1. c-BN, Cu on B's site, net spin 1 μB at charge -1 and 0 μB at charge -2: HSE06 (remark: such barriers missed their lab check, and real ones can be far lower) ΔEb for electron capture, q = -1 (classical, from potential energy curves along the configuration coordinate) 1.40 eV, Marcus-theory energy barrier to electron capture, initial charge -1 1.43 eV
2. corundum (aluminum oxide), Mo_i, charge +1, spin 1/2, about Ci symmetry, nucleus: O with 4 Al at 1.87 to 2.17 Å and 1 Mo at 2.12 Å, 2.12 Å from the atom with the most spin, mean of 2 alike: HSE06 ¹⁷O Fermi contact term -1.13 MHz, ¹⁷O anisotropic HFCC A_aniso (A∥ = A_iso + 2A_aniso) -5.49 MHz, ¹⁷O quadrupole coupling constant -1.20 MHz, EFG asymmetry parameter η 0.67, Voronoi atomic spin population ρ 0.043 electrons, atomic p spin population ρp (PAW sphere) 0.017 electrons
3. Ag_Al at the Σ3 (111)[1-10] STGB in CsCl-type RuAl, 0.62 nm² per solute atom: RPBE (remark: not checked against measurements; the fracture surfaces are metastable) change in Griffith work of interfacial separation per solute atom (Rice-Wang, negative if embrittling), solute at the energetically preferred site on either fracture surface -1.06 eV
4. In atom inserted into amorphous Zr2Al2O7, average of the lowest-energy sites of the cells: r²SCAN+rVV10 on r²SCAN geometries (remark: not checked against measurements; a learned potential made the glass; charge or spin leaves the guest in some cells) (+/0) CTL above the VBM 3.57 eV
5. zero-bias MIM junction of FE Hf0.5Zr0.5O2(001) (Pca2_1) with Rh(110) on both sides, tFE = 8 cation layers, ordered alloy, Rh (FCC) strained to match the FE, single domain, abrupt metal/FE interfaces, P = 0 for cubic fluorite: RPBE on r²SCAN+rVV10 geometries (remark: the same calculation in r2SCAN+rVV10 missed its lab check; includes any change in the interface's bonding) change in electron Schottky barrier height on polarization reversal (P away from minus toward the electrode) -0.40 eV
6. SiC (P63mc), recoiling Si atom, 4H polytype, on one of the polytype's inequivalent sites, bonded to 4 C, 192-atom cell at 0 K, kicked along [1 -0.61 -0.39 0.7], 33° from pointing at a bonded neighbour, on a line that passes 0.7 Å from the Si atom 3.0 Å ahead, one trajectory after a recoil of 81 eV: r²SCAN molecular dynamics recoil atom kinetic energy after 3.35 fs 71.17 eV, recoil atom kinetic energy after 4.82 fs 62.22 eV, recoil atom kinetic energy after 7.48 fs 50.39 eV, recoil atom kinetic energy after 11.1 fs 28.33 eV, recoil atom kinetic energy after 16.73 fs 9.79 eV, recoil atom kinetic energy after 24.83 fs 2.81 eV
7. α-quartz silica (#154), As_Si–C_O, spin magnetic moments of 1 and 0 μB in charge states +2 and +1, respectively: r²SCAN (remark: it has rearranged away from the named sites; the same atoms are lower as another defect; such values missed their lab check) ΔE_rel at q = +2, initial geometry q = +1 1.02 eV, HR factor, q = +2, starting at the q = +1 geometry 26, accepting-mode phonon energy ħΩ for charge state +2, along the +2/+1 configuration coordinate 29 meV, ΔE_rel at q = +1, initial geometry q = +2 1.35 eV, HR factor, q = +1, starting at the q = +2 geometry 30, accepting-mode phonon energy ħΩ for charge state +1, along the +2/+1 configuration coordinate 38 meV
8. amorphous 5:1:6 indium-gallium-zinc oxide, In atom (neighbours O at 2.10, 2.17, 2.17 and 2.39 Å; H at 1.79 Å; nearest metal Zn at 3.02 Å; 1.79 Å from the defect) at an O vacancy with one H 2.7 Å away (charge -1; as H on metal; the missing O was bonded to 2 In and 2 Zn; the metals nearest to the vacant site are In at 1.7 Å, Zn at 1.9 Å, In at 2.0 Å, Zn at 2.7 Å and Ga at 3.6 Å): LAK on r²SCAN geometries (remark: such values missed their lab check, which had only other elements; a learned potential made the glass; it may ionize in a larger cell; metals trap two of the electrons, and in HSE06 such forms are almost never as stable as charge +1) C_Q(¹¹⁵In) -331 MHz, EFG asymmetry parameter η 0.19
9. a free-standing (101) film of 8 cation layers cut from polar orthorhombic (Pca21) Hf0.5Zr0.5O2, polar axis c, Hf and Zr in alternate planes, at +1.5% biaxial strain, with 1 × (OH⁻ added on the positive face and H⁺ added on the negative face) per 38 Å² cell: one-shot HSE06 on r²SCAN+rVV10 orbitals and geometries (remark: not checked against measurements; the bare film is only metastable) adsorption energy ΔE_ads of H2O on the bare slab, normalized per pair of surface charges added (negative if stabilizing) -2.509 eV
10. GaInSeTe2 monolayer (α-In2Se3 type, Te-Ga-Se-In-Te bottom to top), AbBaC-stacked and polar, strained to the lattice of the polar form, which has its tetrahedral metal below: LDA (remark: not checked against measurements; the gap closes away from the polar form, so it's sensitive to the k-mesh) relative energy (polar phase set to zero) 24.51 meV per 5-atom cell
11. RhSi (Pnma), Hf on Si's site: RPBE on r²SCAN geometries (remark: not checked against measurements) dissolution energy of Hf with elemental bulk Hf and Si as reference states 1.23 eV
12. amorphous In-Zn-O with In:Zn = 1:3, O atom (bonded to 4 Zn; 3.52 Å from the defect) at interstitial H (charge -1; as a hydroxyl; nearest metals Zn at 2.3 Å, Zn at 2.4 Å, Zn at 2.5 Å, Zn at 2.5 Å and Zn at 2.5 Å): LAK on r²SCAN geometries (remark: such values missed their lab check; a learned potential made the glass; it may ionize in a larger cell; metals trap two of the electrons, and in HSE06 such forms are almost never as stable as charge +1) electric quadrupole coupling constant C_Q of the O-17 nucleus 1.51 MHz
13. fluorinated monoclinic HfO2(-111), with 18.3 F per nm², surface Hf atom (bonded to 4 F and 4 O, and to N of the adsorbate; 2.5 Å below the adsorbate-free surface's top heavy atom) beside intact adsorbed benzotriazole, coverage 0.76 per nm²: PBEsol ΔSCF on r²SCAN+rVV10 geometries (remark: its lab check passed, but had no case like this; the surface is metastable, as it has a lower form; a bond of the surface opens; less sure for a transition metal in a compound) Hf 4f7/2 chemical shift referenced to the substrate's own Hf 4f7/2 line 1.00 eV
14. boron arsenide (#216), [11-2] shear on (111) at fixed hydrostatic p = 4 GPa, other σij relaxed, σ and ε taken with respect to the unsheared state at p: r²SCAN τ_true(γ = 42%) 21.5 GPa, τ_true(γ = 45.5%) 21.5 GPa, τ_true(γ = 49%) 21.6 GPa, τ_true(γ = 52.5%) 21.4 GPa, τ_true(γ = 56%) 21.1 GPa
15. the aqueous oxidation of the Si-Sb bond of Si(OH)3-SbH2 (a cluster model of antimony-doped silicon) by peracetic acid, 3 further explicit waters, etchant at 1 mol/L, a second alternative to the lowest path found, multistep oxidation: PBE0-D3(BJ)/SMD//B3LYP-D4 (remark: this method missed its lab check; rough, as a constrained structure stands in for a saddle) ΔG‡ at 25 °C (maximum rise in G from the reactants or any prior minimum) 63.0 kJ/mol
16. amorphous 1:4:1 indium-gallium-zinc oxide, H on metal at interstitial H (charge -1): r²SCAN (remark: such values missed their lab check, which had only other elements; a learned potential made the glass; some sites include a lasting rearrangement of the glass; most sites probably have a lower form) size of the quadrupole coupling C_Q of ²H, mean over the 8 sites where it's bonded to 1 Ga and 1 Zn 0.065 MHz, ²H NQCC magnitude abs(C_Q), averaged over the 3 sites where it is bonded to 1 In 0.052 MHz
17. Al(CH3)2F + HF → Al(CH3)F2 + CH4 protolysis transition state in the gas phase, reaction path with spin multiplicity 1: ωB97X-D3(BJ) imag. freq. (abs. value) 468 cm⁻¹, net Hirshfeld charge on the first reactant moiety -0.04 e
18. bare θ-TaN(0001), ending in Ta, ordered monolayer of the phosphonic acid C8H19O3P (R-PO(OH)2 → RPO3H* + ½ H2, R = octyl): rev-vdW-DF2 (remark: this kind of calculation missed its lab check; at one density or more, a head's P has sunk onto the metal, so it's no plain phosphonate; at one density or more, a packing that reacted further is lower, so the layer may not last; at one density or more, a proton has passed between the heads, so the equation gives their average form) packing density with the lowest energy per molecule among 3.36, 3.84 and 4.48 3.84 molecules/nm²
19. aluminum nitride, Li_Al, charge -1, spin 1/2, about C3v symmetry, nucleus: Al with 4 N at 1.87 to 1.91 Å, 1.89 Å from the atom with the most spin, mean of 3 alike: r²SCAN on HSE06 geometries (remark: the isotropic part lacks core polarization) ²⁷Al isotropic hyperfine coupling constant -25.5 MHz, ²⁷Al anisotropic hyperfine constant b (A∥ = a + 2b) 0.74 MHz
20. ZrSiO4 (I41/amd), Al on Si's site next to P on Si's site, in its lowest form at each charge: HSEsol (remark: the supercell may bias an open shell's anisotropy; not checked against measurements) formation energy shift per percent of tensile biaxial (001) strain, q = +1, at EF = EV -47 meV/%, dE_f/dε for uniaxial stress ∥ [100] (ε > 0 in tension, q = +1, EF = E_VBM, min. over orientations) -55 meV/%, max ∂E_form/∂ε for [100] uniaxial stress, tension positive, maximum taken over orientations, charge state q = +1, εF = VBM 11 meV/%
21. second intermediate for Si-N bond breaking in wet etching of silicon nitride by aqueous HF2⁻ (cluster model Si(NH2)2(OH)-NHSiH3), 2 further explicit waters, etchant at 1 mol/L, associative path; at this point: adduct: B3LYP-D4/C-PCM Si–N distance to the leaving group 1.853 Å
22. Mg/Mo co-substituted Pca2₁ HfO2 (Mg on 3.12% of cation sites, Mo on 3.12% of cation sites), zero stress, single Hf30MgMoO64 SQS, single domain, axis 1 ∥ long axis, axis 3 ∥ P (fluorite reference): LDA (remark: not checked against measurements) d33 -2.4 pm/V, d31 -2.4 pm/V, d32 -1.7 pm/V, d15 -2.1 pm/V, d24 8.0 pm/V, d33,f piezo coefficient of a clamped thin film (c-axis direction) -3.78 pm/V
23. reaction Cu(iPr-amd)* → Cu* + iPr-amd* on Al/Cu-terminated θ-CuAl2(101), iPr-amd: N,N'-diisopropylacetamidinate: r²SCAN+rVV10//rev-vdW-DF2 (remark: the same calculation in rev-vdW-DF2 missed its lab check; the saddle has no imaginary mode on a rigid slab) forward barrier Ea,fwd, referenced to the adsorbed reactant 0.61 eV, saddle-point energy with respect to the gaseous reactant -4.52 eV
24. W atom inserted into amorphous Ni50Zr50, relaxed from the largest voids, site-averaged: PBEsol on r²SCAN geometries (remark: not checked against measurements; a learned potential made the glass) solution energy referenced to bulk W 1.10 eV, E_sol at the saddle point of the easiest hop, referenced to bulk W 2.34 eV